{"compound": "CsIrTe2", "space_group": "P6_3/mmc", "method": "MACE-MPA-0+D3(BJ) (machine-learned potential)", "volume [Å³/atom]": 30.0}